We ran AM05 on manganese metagermanate in R-3, no. 148 (on the lattice of MnSnO3) and found that its mean electron mass is 0.23 m_e.
We ran DFT-PBE on strontium magnesium fluoride in Pmn2$_{1}$, no. 31 and found that its mean electron mass is 0.52 m_e.
When Na$_{6}$MnCl$_{8}$ in Fm-3m, no. 225 is calculated with PBE0, the theoretical band gap is 5.96 eV.
We ran DFT-PBEsol on CsNaSeO4 in P-3m1 and found that its energy of formation is -1.35 eV/atom.
When Mg$_{2}$SnGeO$_{6}$ in R3, no. 146 is calculated with DFT-PBE, the mean electron mass is 0.30 m_e.
When NaLiNb$_{2}$O$_{6}$ in R3, no. 146 (-2% biaxial strain in the (11-20) plane) is calculated with DFT-PBEsol, the energy relative to the unstrained cell is 7.062 meV/atom and the mean in-plane stress, positive in tension is -4.951 GPa.
We ran DFT-PBEsol on Li2SbNbO6 in Amm2 and found that its density is 3.796 g/cm³, its mean distance to the nearest neighbour is 1.902 Å, its lattice constant a is 5.649 Å, its lattice constant b is 6.646 Å, its lattice constant c is 7.562 Å and its mean distance from the Sb site to its 5 nearest neighbours is 1.965 Å.
We ran DFT-PBEsol on GeVCSn in P3m1, no. 156 and found that its density of states within about 0.2 eV of the Fermi level is 0.623 states/eV per atom, its spin polarisation near the Fermi level is 23.86 % and its largest spin moment on one atom is 2.179 μB.